DFT results

r²SCAN+rVV10 gives Li2Sn2S3 [P-1] an average volume per atom of 23.6 Å³/atom.
r²SCAN+U gives Na$_{3}$CuFe$_{2}$O$_{6}$ [C2/m] an average volume per atom of 10.4 Å³/atom.